Calculated properties

ordered W0.5Mo0.5C [P-3m1], (10-10) slab, film 7.6 angstroms in thickness by GGA-PBE -> specific surface energy 2.3 J/m²
Nb2TaHfN4 [P3m1], (11-20) slab, film 7.5 angstroms in thickness by GGA-PBEsol (remark: doubtful: it includes the strain energy of another functional's geometry) -> specific surface energy 3.0 J/m²
Zr2NbC2N [P-3m1], (10-10) surface, 11.2 Å film by AM05 (remark: doubtful: it includes the strain energy of another functional's geometry) -> specific surface energy 3.6 J/m²
Si4C3Ge [Cm], (010) slab, film 4.8 angstroms in thickness by PET-OMAD-S (machine-learned potential) -> specific surface energy 1.5 J/m²
zinc-blende aluminum phosphide, (110) slab, film 9.7 angstroms in thickness by LDA (remark: doubtful: it includes the strain energy of another functional's geometry) -> specific surface energy 1.1 J/m²
FeMnTe2 [P-3m1], (10-10) slab, film 7.0 angstroms in thickness by GGA-PBEsol -> specific surface energy 0.7 J/m²
CuPt-ordered In2AsSb [R3m], (11-20) surface, 8.8 Å film by vdW-DF-C09 (remark: doubtful: it includes the strain energy of another functional's geometry) -> specific surface energy 0.5 J/m²
GaAgAsBr [Cc], (010) slab, film 8.3 angstroms in thickness by GGA-PBEsol -> specific surface energy 0.2 J/m²
MnFeNi2 [Pmmm], (110) surface, 4.0 Å film by SevenNet-0 (machine-learned potential) (remark: not the ground state) -> specific surface energy 1.5 J/m²
Si2CGe [P3m1], (11-20) slab, film 7.1 angstroms in thickness by GGA-PBE -> specific surface energy 0.8 J/m²
FeSi-type AlPt, (001) slab, film 9.7 angstroms in thickness by SevenNet-0 (machine-learned potential) -> specific surface energy 1.0 J/m²
MnCoP [Pnma], (010) surface, 6.8 Å film by GGA-PBEsol -> specific surface energy 2.6 J/m²
Mn2CsP2 [I4/mmm], (101) slab, film 7.3 angstroms in thickness by LDA (remark: doubtful: it includes the strain energy of another functional's geometry) -> specific surface energy 1.2 J/m²
CuAl [R-3m], (11-20) slab, film 5.5 angstroms in thickness by GGA-PBEsol -> specific surface energy 1.4 J/m²
Sb4Se3Te3 [C2/m], (010) surface, 4.1 Å film by GGA-PBEsol -> specific surface energy 0.2 J/m²
FeB-type titanium monosilicide [Pnma], (001) slab, film 9.9 angstroms in thickness by LDA (remark: doubtful: it includes the strain energy of another functional's geometry) -> specific surface energy 2.8 J/m²
tetragonal chromium monoboride, (110) slab, film 4.1 angstroms in thickness by SevenNet-0 (machine-learned potential) -> specific surface energy 3.6 J/m²
yttrium hafnate [C2/m], (010) slab, film 14.1 angstroms in thickness by r²SCAN -> specific surface energy 1.4 J/m²
ordered In0.6Al0.4As [R3m], (11-20) slab, film 6.3 angstroms in thickness by r²SCAN -> specific surface energy 0.7 J/m²
Pt2NiCuAl5 [P3m1], (11-20) surface, 4.0 Å film by r²SCAN (remark: doubtful: it includes the strain energy of another functional's geometry) -> specific surface energy 1.4 J/m²
HgCd2SeTe2 [P3m1], (11-20) slab, film 9.0 angstroms in thickness by GGA-PBEsol -> specific surface energy 0.2 J/m²
ordered In0.5Al0.5As0.5Sb0.5 [P3m1], (11-20) slab, film 6.5 angstroms in thickness by GGA-PBEsol -> specific surface energy 0.5 J/m²
beta-TaNO [P2_1/c], (001) slab, film 10.3 angstroms in thickness by GGA-PBE -> specific surface energy 1.6 J/m²
B19 MoIr [Pmma], (001) surface, 9.7 Å film by PET-MAD-S 1.6 (machine-learned potential) -> specific surface energy 2.7 J/m²
NbTaCTe [Imm2], (100) slab, film 6.4 angstroms in thickness by vdW-DF-cx (remark: doubtful: it includes the strain energy of another functional's geometry) -> specific surface energy 1.2 J/m²
Ti2Zr [P6/mmm], (10-10) slab, film 16.1 angstroms in thickness by GGA-PBE (remark: doubtful: it includes the strain energy of another functional's geometry) -> specific surface energy 2.0 J/m²
Ge2STe [Cm], (010) surface, 9.9 Å film by GGA-PBEsol -> specific surface energy 0.4 J/m²
ZrSiC2 [P3m1], (11-20) slab, film 8.3 angstroms in thickness by LDA (remark: doubtful: it includes the strain energy of another functional's geometry) -> specific surface energy 1.5 J/m²
Pd2GeSi [Pmn21], (100) surface, 6.9 Å film by GGA-PBE (remark: doubtful: it includes the strain energy of another functional's geometry) -> specific surface energy 1.2 J/m²
ScAlN2 [P3m1], (11-20) surface, 6.7 Å film by GGA-PBE -> specific surface energy 1.4 J/m²
AgCo [P-6m2], (11-20) slab, film 8.0 angstroms in thickness by EAM (force field) -> specific surface energy 1.2 J/m²
β-nickel diarsenide, (010) slab, film 11.5 angstroms in thickness by r²SCAN (remark: doubtful: it includes the strain energy of another functional's geometry) -> specific surface energy 1.1 J/m²